DFT results

| Formula | Symmetry | Functional | Result |
|---|---|---|---|
| TaO2(ClO2) | Cc, #9 | r²SCAN+rVV10 | calculated bandgap 2.85 eV |
| hafnium ruthenium germanide HfRuGe | P-62m, #189 | r²SCAN | heat of formation -0.79 eV/atom |
| intermetallic SrCa3Pt | Pm-3m, #221 | r²SCAN, for the best-conducting or the mean polarisation | lowest plasmon energy for the most conductive or the average polarisation 4.63 eV |
| delafossite CuAlO2 | R-3m | an optimally tuned hybrid (PBE-based, with a spin-orbit correction) | calculated band gap indirectness (E_dir − Eg) from the optimally tuned hybrid 0.48 eV |
| intermetallic LiMgIr2 | Fm-3m, #225 | PBE | average volume per atom 13.9 Å3/atom |
| Li2TiS3 | C2/c | HSE06 | calculated smallest direct band-gap energy Eg,dir 1.38 eV |
| Rb3Ta3O6(BO3)2 | P-62m, #189 | r²SCAN | mass density 6.29 g cm⁻³; energy relative to competing phases -26 meV atom⁻¹; atomization energy per atom 6.48 eV/atom |
| monoclinic NaSbS2 | C2/c, #15 | r²SCAN | magnetization M 0.00 μ_B/atom |
| potassium tin phosphide KSnP | P63mc, #186 | r²SCAN+rVV10 | calculated bandgap 1.16 eV |
| Rb2Bi2S3F2 | C2/m, #12 | DD-r²SCANH with spin-orbit coupling | calculated bandgap 1.64 eV |
| HfZrSi2 | Amm2 | PBEsol | lowest principal resistivity ρ_min at 300 K (phonon scattering only) 10.72 μΩ cm; maximum-to-minimum directional resistivity ratio 1.22; electron-phonon resistivity at 77 K in the Ziman approximation 1.37 μΩ cm; phonon-limited (1/ρ)(dρ/dT) at T = 300 K 0.40 % per K; τ_Drude(300 K) 29.2 fs; DFT-PBEsol intraband plasma frequency 3.71 eV |
| intermetallic LiMgRhAl | F-43m, #216 | r²SCAN | r2SCAN electron-phonon resistivity at 300 K in the lowest-resistivity direction 6.98 μΩ cm; resistivity anisotropy ρ_max/ρ_min (r2SCAN) 1; phonon-limited resistivity at 77 K from the Ziman formula (r2SCAN) 0.96 μΩ cm; phonon-limited (1/ρ)(dρ/dT) at T = 300 K from r2SCAN 0.38 % per K; Drude relaxation time at 300 K (r2SCAN) 14.3 fs; r2SCAN plasma frequency 6.99 eV |
| magnesium iron hydride Mg2FeH6 | Fm-3m, #225 | r²SCAN | magnetization M 0.00 μ_B/atom |
| manganese iridium boride MnIrB4 | Pmm2, #25 | r²SCAN+rVV10 | magnetization M 0.00 μ_B/atom |
| AcPd | Cmcm | r²SCAN | average volume per atom 28.3 Å3/atom |
| Zr2CSe MAX phase | - | linear response in PBEsol | electron-phonon coupling constant λ 0.12 |